* GeTi3O8 in P2/m, no. 10: DFT (r2SCAN) density 4.675 g/cc, mean distance to the closest neighbouring atom 1.922 angstrom, cell parameter a 4.560 angstrom, b 2.935 angstrom, lattice constant c 9.134 angstrom, conventional unit-cell parameter β 90.26 °
* SrIn2O4 (strontium indium oxide) in Pnma, no. 62, biaxially strained by +1.6% in the (001) plane: hybrid DFT (HSE06) theoretical band gap Eg 3.30 eV [experiment: unstrained SrIn2O4 (tunnel structure, Pnma): band gap = 3.6 eV]
* TaAlIr3 intermetallic in Cmcm, no. 63: r2SCAN+SOC ΔHf -0.62 eV atom⁻¹
* CuGaSTe in I2_12_12_1, no. 24: DFT-PBEsol volume 22.3 A^3/atom
* PtAg3 intermetallic in Pm-3m, no. 221, +2% [001] uniaxial strain: EAM (force field) lowest ω_opt(Γ) (< 0 if imaginary) 94.78 cm-1
* MgHfZn4 in P6/mmm: DFT-PBEsol ρ(300 K) 11.0 μΩ-cm
* beta-Ga2O3: PBE0 theoretical direct band gap 4.911 eV [experiment: smallest direct gap = 4.76 eV (β, monoclinic)]
* In4AlAs2P3 in Imm2, no. 44: DFT (r2SCAN) density 4.722 g/cc, mean distance to the closest neighbouring atom 2.534 angstrom, cell parameter a 4.168 angstrom, b 4.179 angstrom, lattice constant c 29.44 angstrom, ⟨d⟩ from the P site to its 4 NNs 2.537 angstrom
* KAu2PSe4 in I222, at 1.5 GPa: hybrid DFT (HSE06) cell parameter a 6.426 angstrom, b 8.051 angstrom, lattice constant c 8.367 angstrom, density 5.983 g/cc, mean distance to the closest neighbouring atom 2.428 angstrom
* Rh2Fe3 intermetallic in I4/mmm, no. 139: PET-OMat-S (machine-learned potential) (remark: without LO-TO splitting) highest Γ-point phonon frequency 261 cm-1
* LaScSe2 in P4/mmm: hybrid DFT (HSE06) electronic density of states near the Fermi level (within about 0.2 eV) 0.577 states/eV per atom, mean Fermi velocity ⟨vF⟩ 6.556 10⁵ m/s, G_VRH 28.41 GPa, VRH-averaged elastic modulus E 75.99 GPa, elastic stiffness constant C11 117.6 GPa, elastic stiffness constant C12 92.88 GPa
* Ca4PdPtAu2P4 in Imm2, no. 44: hybrid DFT (HSE06) G_VRH 39.17 GPa, VRH-averaged elastic modulus E 101.6 GPa, ω_max(Γ) of the simulation cell 359.3 cm-1, Poisson's ratio from the Hill-averaged bulk and shear moduli 0.297, isotropic aggregate VP 4.524 km s⁻¹, transverse elastic wave velocity in the polycrystal 2.433 km s⁻¹
* In4SnO8 (indium tin oxide) in C2/m, no. 12, uniaxial strain ∥ [001]: -2.4%, transverse dimensions constant: hybrid DFT (HSE06) theoretical direct band gap 2.977 eV
* Nb2TaMo3 in P2/m: LAK electronic density of states near the Fermi level (within about 0.2 eV) 0.670 states/eV per atom
* CdHgZn2Se4 (cadmium mercury zinc selenide) in P3m1, no. 156: optB86b-vdW volume 26.2 A^3/atom
* Cu5Pb in R32: hybrid DFT (HSE06) volume 14.3 A^3/atom
* Tl2ZnGeS4 in I-42m, on the lattice of Tl2CdGeS4: DFT (LDA) theoretical direct band gap 0.505 eV
* WSTe in R3m, no. 160, biaxially strained by +1% in the (0001) plane: r2SCAN+rVV10 strain energy 2.851 meV/atom, mean in-plane stress σ∥ (positive = tensile) 2.116 GPa
* NaLiZnGeSe4 in Pc, no. 7: hybrid DFT (HSE06) ΔHf -0.85 eV atom⁻¹
* Ti2NbAl5 in Pmm2: hybrid DFT (HSE06) lowest ω_opt(Γ) (< 0 if imaginary) 167.3 cm-1
* Nb2Ni intermetallic in C2/m, no. 12: hybrid DFT (HSE06) volume 15.2 A^3/atom
* BaMg2Sb2 (barium magnesium antimonide) in P-3m1, no. 164: DFT-PBEsol ΔHf -0.78 eV atom⁻¹
* GaSc3InN5 in Imm2: DFT (r2SCAN) volume 11.3 A^3/atom
* Na5CuSb2 in R-3m: CAM-B3LYP theoretical direct band gap 3.945 eV